DFT results

crystal  space group  case  functional  result  measured
gamma-InSe  R3m  -  PBE+D3(BJ)  cell parameter a 4.038 Å; cell parameter along the c axis 24.91 Å; calculated density 5.488 g/cm³; average nearest-neighbor distance 2.662 Å  a = 4, c = 24.946 Å (γ-3R, single crystal), density = 5.59 g/cm³ (rhombohedral)
InGaSeTe  R3m  +3% (0001) biaxial strain  PBE+D3(BJ)  cell parameter a 4.181 Å; cell parameter along the c axis 24.30 Å; calculated density 5.295 g/cm³; average nearest-neighbor distance 2.667 Å; shortest Se–neighbor distance in the first coordination shell 2.698 Å; longest Se–X distance (X = first-shell neighbor) 2.698 Å  -